DFT results

Compound & Space group & Functional & Result \\
\hline
K$_2$CdO$_2$ & Pbcn, No. 60 & r2SCAN shifted to the HSE06 gap & threshold energy for direct absorption of 1 per micrometer 2.84 eV; calculated absorption edge offset above E$_g$ 0.11 eV; threshold energy for direct absorption of 10 per micrometer 3.54 eV; direct contribution to the absorption coefficient at 589 nm 0.00 per μm; limiting efficiency of a 0.5-micrometre-thick solar cell based on the direct absorption spectrum 6.4 % \\
Pb2MgCl6 & P42/mnm & r2SCAN shifted to the HSE06 gap with spin–orbit coupling & refractive index extrapolated to infinite wavelength 1.96; clamped-ion dielectric permittivity ε(∞) 3.85; refractive index at 589 nm 2.03; optical birefringence (λ → ∞) 0.052; birefringence at 589 nm 0.054; constringence 18 \\
CsPu$_3$F$_9$ & Amm2, No. 38 & r2SCAN & effective density of states for holes at T = 300 K 1.2e+20 per cm³; energy separation to the next valence band of the same spin 0.38 eV \\
Mg$_8$RhBi$_2$ & C2/m, No. 12 & r2SCAN & formation energy -0.18 eV atom⁻¹ \\
YMoB$_3$ & P2$_1$/m, No. 11 & r2SCAN & Y 4d projected DOS at the Fermi level (states/eV per Y atom) 0.27; Mo 4d projected DOS at the Fermi level (states/eV per Mo atom) 0.50; B 2p projected DOS at the Fermi level (states/eV per B atom) 0.067 \\
CsTaI$_6$ & C2/c, No. 15 & r2SCAN+rVV10 & ratio of bulk modulus to shear modulus 1.64; longitudinal elastic wave velocity (v$_l$) 2.13 km/s; transverse sound velocity 1.23 km/s; mean sound velocity v$_m$ 1.37 km/s; θ$_D$ 119 K; κ$_L$,min 0.22 W/(m·K) \\
Tl3CmS3 & P21/m & r2SCAN+rVV10 & energy separation to the next valence band of the same spin 0.14 eV \\
C$_8$H$_5$BrO$_3$ & P2$_1$/c, No. 14 & r2SCAN+rVV10 & V$_{zz}$(Br) 77.8 ×10²¹ V/m²; Br-site field-gradient asymmetry parameter 0.09; abs(C$_Q$) for Br 581 MHz; highest zero-field quadrupole resonance frequency of the Br nuclei 291 MHz \\
CsMnGaF$_6$ & Imma, No. 74 & HSE06 & calculated minimum vertical gap between the valence and conduction bands 4.68 eV \\
Ba$_6$P$_2$N & P2$_1$/c, No. 14 & HSE06 & calculated bandgap 0.24 eV \\
RaAl$_2$As$_2$O$_7$ & R32, No. 155 & r2SCAN & energy separation ΔE to the next valence band 0.00 eV \\
CuAl$_6$(PO$_4$)$_4$(OH)$_8$·4H$_2$O & P$\bar{1}$, No. 2 & r2SCAN & bandgap pressure coefficient α$_P$ 3.9 meV/GPa; calculated slope of E$_g$ versus the natural logarithm of volume -0.32 eV; calculated a$_V$ (lowest direct gap) -0.33 eV; inverse volume compressibility 81.6 GPa \\
Cu$_3$SbS$_2$ & C2/m, No. 12 & r2SCAN & V$_{zz}$(Sb) 38.7 ×10²¹ V/m²; Sb-site field-gradient asymmetry parameter 0.74; abs(C$_Q$) for Sb 508 MHz; highest zero-field quadrupole resonance frequency of the Sb nuclei 140 MHz \\
YV$_6$Sn$_2$Ge$_4$ & P6/mmm, No. 191 & r2SCAN & unscreened free-electron (Drude) plasma energy 2.24 eV; minimum unscreened plasma energy over polarizations 1.51 eV; ħω of the lowest plasmon 18.14 eV; absorptance averaged over the solar spectrum in the opaque limit 47 %; visible light transmission (VLT) through a 10 nm film 29 %; spectral extent of optical hyperbolicity 0.00 eV \\
Sc$_2$PtZn & P4/mmm, No. 123 & r2SCAN & Re(ε) at 633 nm -4.9; absorptive part ε$_2$ of the complex permittivity for 633 nm light 10 \\
ordered TlBr$_{0.5}$Cl$_{0.5}$ & Fm$\bar{3}$m, No. 225 & r2SCAN+rVV10 & Tl 6s PDOS per atom integrated over occupied states 1.9; band center ε_6s − E$_{VBM}$ of occupied Tl states -3.79 eV; Tl 6p PDOS per atom integrated over occupied states 0.8; Br 4p PDOS per atom integrated over occupied states 5.3; band center ε_4p − E$_{VBM}$ of occupied Br states -1.85 eV; Cl 3p PDOS per atom integrated over occupied states 5.5 \\
ordered Ta$_{0.5}$Nb$_{0.5}$Ir & P4/mmm, No. 123 & r2SCAN & Ta 5d projected DOS at the Fermi level (states/eV per Ta atom) 0.91; Nb 4d projected DOS at the Fermi level (states/eV per Nb atom) 0.88; Ir 5d projected DOS at the Fermi level (states/eV per Ir atom) 0.38 \\
YAl & Cmcm & r2SCAN & interband contribution to ε$_2$ at 3 eV 7.7; interband contribution to ε$_2$ at 5 eV 10 \\
NiInGaO$_4$ & Imma, No. 74 & r2SCAN+U & electron effective mass 0.26 m0 \\
LaTi(PO$_4$)$_2$ & C2, No. 5 & r2SCAN+U & abs(C$_Q$) for Ti 23.3 MHz; highest zero-field quadrupole resonance frequency of the Ti nuclei 4.56 MHz; V$_{zz}$(P) 0.88 ×10²¹ V/m²; P-site field-gradient asymmetry parameter 0.87 \\
K2Na2P4O12·2H2O & P-1 & r2SCAN & ΔE$_{hull}$ 21 meV atom⁻¹; E$_{coh}$ 4.67 eV atom⁻¹; mass per unit volume 2.37 g cm⁻³ \\
BaAgTe$_2$S$_4$ & I$\bar{4}$2m, No. 121 & r2SCAN+rVV10 & Re(ε) at 633 nm -2.9; absorptive part ε$_2$ of the complex permittivity for 633 nm light 8.9 \\
TlPd2F8 & C2/c & r2SCAN & formation energy -1.55 eV atom⁻¹ \\
Y$_2$ZnGe & P2$_1$/m, No. 11 & r2SCAN & bare plasma frequency ω$_{pl}$ 2.72 eV; rms band velocity at the Fermi level 3.34 ×10⁵ m/s; λ × ρ$_0$ 23.7 ×10⁻¹⁶ Ω m²; minimum plasma energy ħω_p 2.29 eV; Drude plasma energy (maximum over directions) 2.99 eV; resistivity–mean free path product along the best axis 19.7 ×10⁻¹⁶ Ω m² \\